Q: What does PET-MAD, in a cluster expansion on structures that the potential relaxed and DFT didn't give for In₂SnTe (space group I-42d) (pair: Sn Te)?
A: The ordering energy ΔE_ord (CE trained on ML potential energies) is 40 meV/atom.

Task: estimate the PET-MAD, in a cluster expansion on structures that the potential relaxed and DFT didn't result for Cu₄Ge (space group I4/m) (pair: Cu Ge).
Answer: ordering energy ΔE_ord (CE trained on ML potential energies) 36 meV/atom